First-principles data

DFT-PBEsol run on monoclinic AlGa₂InSe₆ in Cm finished: average volume per atom = 23.1 Å3/atom